First-principles data

We ran r2SCAN+rVV10 on a lone Mo adatom on the Sb-alloyed Cu(100) surface, with Sb in 25% of top-layer sites (remark: this method missed its lab check on metal adatoms; a lower site may have been missed; the adatom is metastable, as it's lower once it enters or rearranges the surface; the added element's arrangement is assumed) and found that its adsorption energy from the free atom (negative if bound) is -2.276 eV.
We ran r2SCAN+rVV10 on a single Cu adatom on C-covered Rh(111) (θ_C = 0.25 ML) (remark: this method missed its lab check on metal adatoms; the slab's magnetism may be an artefact; the added element's arrangement is assumed) and found that its adsorption energy from the free atom (negative if bound) is -3.580 eV.
We ran PBEsol on a single Cu adatom on W(110) with Pd in a quarter of its top layer (remark: the same calculation in r2SCAN+rVV10 missed its lab check on metal adatoms; the added element's arrangement is assumed) and found that its adsorption energy from the free atom (negative if bound) is -3.857 eV.
When Mo adatom on Mo(110), ε_biax = −1.5% is calculated with RPBE (remark: the same calculation in r2SCAN+rVV10 missed its lab check on metal adatoms), the adsorption energy from the free atom (negative if bound) is -4.640 eV.
When one Cu atom adsorbed on the Ta(110) slab with an applied equibiaxial tensile strain of 3% is calculated with RPBE (remark: the same calculation in r2SCAN+rVV10 missed its lab check on metal adatoms), the adsorption energy from the free atom (negative if bound) is -3.239 eV.
When a single Ni adatom on Ru(0001) is calculated with PBEsol (remark: the same calculation in r2SCAN+rVV10 missed its lab check on metal adatoms), the adsorption energy from the free atom (negative if bound) is -4.734 eV.
When a single Zn adatom on Co(0001) is calculated with RPBE (remark: the same calculation in r2SCAN+rVV10 missed its lab check on metal adatoms), the adsorption energy from the free atom (negative if bound) is -0.919 eV.